PBEsol predicts that monoclinic Hf4N7Ti3 (C2/m) has a formation energy of -1.95 eV/atom.
PBE predicts that orthorhombic CdCsF2I (Pmmm) (+1% biaxial strain parallel to (001)) has a volume of 28.1 Å³/atom.
EAM (force field) gives tetragonal CuFe6Ni (P4/mmm) an elastic constant C44 of 106.4 GPa.
PBEsol predicts that HfTiO4 (Pmn21) (-3.6% biaxial strain in the (010) plane) has a longest distance from Ti to its first shell of neighbours of 1.985 Å and a strain normal to the (010) plane of 2.850 %.
GLLB-SC predicts that orthorhombic Si7Sn3 (Imm2) has a theoretical band gap of 0.60 eV.
PW91 predicts that Al2S3 (R-3c) has a theoretical band gap of 2.46 eV. Experimentally, Al2S3 (α, P61) has a band gap of 4.1 eV (300 K).
PBEsol gives monoclinic Nb2O10TaV (Pm) (uniaxial strain ∥ [010]: +2%) a mean electron effective mass of 1.93 m_e.
r2SCAN gives cubic Co2GePd (Fm-3m) (remark: doubtful) a volume of 12.6 Å³/atom.